{"formula": "HfTi2Al", "sg": "Cmcm", "xc": "r2SCAN", "C44 [GPa]": 67.5, "C55 [GPa]": 70.8, "C66 [GPa]": 60.0}
{"formula": "ScRuSi", "sg": "P-62m", "xc": "r2SCAN", "C11 [GPa]": 323, "C12 [GPa]": 109, "C13 [GPa]": 109, "C33 [GPa]": 240, "C44 [GPa]": 131}
{"formula": "NiRhTeO6", "sg": "No. 102", "xc": "r2SCAN+U", "C11 [GPa]": 268, "C12 [GPa]": 189, "C13 [GPa]": 146, "C33 [GPa]": 439, "C44 [GPa]": 92.0, "C66 [GPa]": 197}
{"formula": "MgMnPdPt", "sg": "No. 119", "xc": "r2SCAN", "C11 [GPa]": 203, "C12 [GPa]": 85.6, "C13 [GPa]": 125, "C33 [GPa]": 165, "C44 [GPa]": 85.2, "C66 [GPa]": 70.4}
{"formula": "Tl2SiS3", "sg": "No. 2", "xc": "r2SCAN+rVV10", "C24 [GPa]": 2.3, "C25 [GPa]": -2.2, "C26 [GPa]": 7.4, "C34 [GPa]": -4.3, "C35 [GPa]": 2.6, "C36 [GPa]": -3.6}
{"formula": "Rh2ZnAl", "sg": "Pmma", "xc": "r2SCAN", "C44 [GPa]": 118, "C55 [GPa]": 77.5, "C66 [GPa]": 118}
{"formula": "BaCaVO(PO4)2", "sg": "No. 14", "xc": "r2SCAN+U", "C46 [GPa]": 17.5}
{"formula": "BaPd(PO4)2", "sg": "No. 12", "xc": "r2SCAN", "C11 [GPa]": 107, "C12 [GPa]": 41.5, "C13 [GPa]": 26.9, "C22 [GPa]": 213, "C23 [GPa]": 79.0, "C33 [GPa]": 130}